Computed values

[r²SCAN+rVV10] O₂ adsorbed on Cu(100) with 0.5 ML Cl in fourfold hollow sites, c(2×2), undissociated, 0.99 molecules/nm²: net charge of the adsorbed species by Bader partitioning = -0.01 e, adsorbate-induced work function change = -0.01 eV, adsorbate spin magnetic moment from Hirshfeld partitioning (absolute value) = 1.99 μ_B